the Σ17 (530)[001] symmetric tilt grain boundary in rock-salt MgO was studied in hybrid DFT (HSE06) (remark: from thin grains and few k-points, so it can be tenths of an eV off; a lower structure may exist), where its theoretical band gap equals 4.93 eV, its energy of the highest occupied state relative to the bulk valence-band top equals 0.01 eV and its lowest empty level relative to the bottom of the bulk conduction band equals -1.59 eV.
Within HSE06 on r²SCAN geometries, an ordered alloy with gallium at a site fraction x = 1/4 on the indium sublattice of InP (space group F-43m) (neutral In3GaP4 cell of symmetry P-43m, in shear on (111) along [11-2], other stresses relaxed) (remark: on a coarse k-mesh that may miss the band edges) is found to have a HOMO–LUMO gap at the maximum r2SCAN stress (zero if the dopant introduces carriers) of 0.40 eV.
Within HSE06 on r²SCAN geometries, an ordered alloy with B on 1 of 8 Si sites in Si (space group Fd-3m) (neutral Si7B cell of symmetry P-43m, in shear on (111) along [11-2], other stresses relaxed) (remark: on a coarse k-mesh that may miss the band edges) is found to have a HOMO–LUMO gap at the maximum r2SCAN stress (zero if the dopant introduces carriers) of 0.00 eV.
Within DFT (r2SCAN), (10-11) cleavage of SiC (space group P6_3mc) (4H polytype, cut between atomic planes 0.48 Å apart, with Si outermost on one side and C on the other) (remark: on a k-mesh that may miss the band edges) is found to have a theoretical bandgap at a rigid opening displacement of 1.4 Å of 0.00 eV, a theoretical bandgap at a rigid opening displacement of 1.9 Å of 0.04 eV, a theoretical bandgap at a rigid opening displacement of 2.6 Å of 0.25 eV and a theoretical bandgap at a rigid opening displacement of 3.6 Å of 0.28 eV.
Within DFT (r2SCAN), HfO2 (space group P2_1/c) (baddeleyite structure, axes a < b < c, β = 100°, in biaxial tension in (001), equal strains in the plane, free along its normal) (remark: on a k-mesh that may miss the band edges) is found to have a theoretical Eg at 5.7% in-plane biaxial strain of 4.36 eV and a theoretical Eg at 6% in-plane biaxial strain of 4.39 eV.
Ga2O3 (space group C2/m) (β-gallia-type structure, axes b < c < a, β = 104°, in compression along [100], other stresses relaxed) was studied in HSE06 on r²SCAN geometries (remark: on a coarse k-mesh that may miss the band edges), where its Eg at the highest stress reached with r2SCAN equals 4.29 eV.
Within hybrid DFT (HSE06), the Σ15 (5-12)[11-2] symmetric tilt grain boundary in diamond-cubic C (remark: from thin grains and few k-points, so it can be tenths of an eV off; a lower structure may exist) is found to have a theoretical band gap of 5.31 eV, an energy of the highest occupied state relative to the bulk valence-band top of -0.28 eV and a lowest empty level relative to the bottom of the bulk conduction band of -0.32 eV.
Within HSE06 on r²SCAN geometries, GaN (space group P6_3mc) (wurtzite structure, in tension along [10-11], other stresses relaxed) (remark: on a coarse k-mesh that may miss the band edges) is found to have an Eg at the highest stress reached with r2SCAN of 1.61 eV.
An ordered alloy with scandium at a site fraction x = 1/2 on the aluminum sublattice of AlN (space group P6_3mc) (wurtzite structure, neutral AlScN2 cell of symmetry P3m1, Sc fills whole (0001) planes, in shear on (10-10) along [-12-10], other stresses relaxed) was studied in HSE06 on r²SCAN geometries (remark: on a coarse k-mesh that may miss the band edges), where its HOMO–LUMO gap at the maximum r2SCAN stress (zero if the dopant introduces carriers) equals 4.12 eV.
Within PBEsol on rescaled r²SCAN geometries, a suspended 0.95 nm diameter [110]-oriented nanowire of TaAs (space group I4_1md) (20 atoms per repeat, as Ta10As10) (remark: partly reconstructed from the ideal cut) is found to have a theoretical band gap of 0.05 eV.
Within hybrid DFT (HSE06), the Σ75 (7-51)[11-2] symmetric tilt grain boundary in diamond-cubic Ge (remark: from thin grains and few k-points, so it can be tenths of an eV off) is found to have a theoretical band gap of 0.67 eV, an energy of the highest occupied state relative to the bulk valence-band top of -0.11 eV and a lowest empty level relative to the bottom of the bulk conduction band of -0.15 eV.
Within DFT (r2SCAN), (110) cleavage of NaCl (space group Fm-3m) (cut between atomic planes 1.98 Å apart, with Na and Cl outermost on both sides) (remark: on a k-mesh that may miss the band edges) is found to have a theoretical bandgap at a rigid opening displacement of 0.15 Å of 5.94 eV, a theoretical bandgap at a rigid opening displacement of 0.3 Å of 5.83 eV, a theoretical bandgap at a rigid opening displacement of 0.45 Å of 5.72 eV, a theoretical bandgap at a rigid opening displacement of 0.54 Å of 5.65 eV, a theoretical bandgap at a rigid opening displacement of 0.6 Å of 5.60 eV and a theoretical bandgap at a rigid opening displacement of 0.8 Å of 5.46 eV.
Experiment gives WSe2 (phase not stated) a band gap of 1.2 eV (layer-type structure). Within r²SCAN+rVV10, WSe2 (space group P6_3/mmc) (2H polytype) (remark: on a k-mesh that may miss the band edges) is found to have a theoretical band gap of 1.13 eV.
Within HSE06 on r²SCAN geometries, Al2O3 (space group R-3c) (corundum-type structure, in shear on (01-12) along [0-111], other stresses relaxed) (remark: on a coarse k-mesh that may miss the band edges) is found to have an Eg at the highest stress reached with r2SCAN of 7.08 eV.
Within DFT (r2SCAN), LiTaO3 (space group R3c) (LiNbO3-type structure, in uniaxial strain normal to (10-10), lateral lattice held) (remark: on a k-mesh that may miss the band edges) is found to have a theoretical band-gap energy at 0% tensile elongation of 4.34 eV, a theoretical band-gap energy at 1.2% tensile elongation of 4.28 eV, a theoretical band-gap energy at 3% tensile elongation of 4.19 eV, a theoretical band-gap energy at 6% tensile elongation of 4.04 eV, a theoretical band-gap energy at 7.5% tensile elongation of 3.96 eV and a theoretical band-gap energy at 8.1% tensile elongation of 3.91 eV.
the (102)[010] STGB in rutile TiO2 was studied in DFT (r2SCAN) (remark: from thin grains and few k-points, so it can be tenths of an eV off; may depend on the cell's size), where its theoretical band gap equals 2.38 eV.